Calculated properties

Crystal & Space group & System & experiment & Functional & Calculated band gap [eV] \\
\hline
TiTaMoRh(110) surface & F$\bar{4}$3m & slab thickness = 8.8 Å & - & HSEsol+SOC & 0.00 \\
SrZnBiH(11$\bar{2}$0) surface & P3m1 & slab thickness = 11.2 Å & - & HSE06 & 1.71 \\
BaInGe & P3m1 & - & - & LDA & 0.00 \\
fergusonite lutetium niobate(010) surface & C2/c & slab thickness = 5.4 Å & - & HISS+SOC & 6.47 \\
Pd3Tl2S2 & R-3m & - & - & r2SCAN & 0.00 \\
MgCd$_2$Hg$_2$S$_5$ & I$\bar{4}$m2 & - & - & HSE06 & 1.70 \\
RbHgF$_2$Br(110) surface & P2$_1$/m & slab thickness = 11.7 Å & - & HSE06 & 3.89 \\
SrSnO3 & Cmcm & - & SrSnO3 (orthorhombic, Pnma): optical gap = 3.88 eV (powder, UV-Vis reflectance) & HISS & 5.19 \\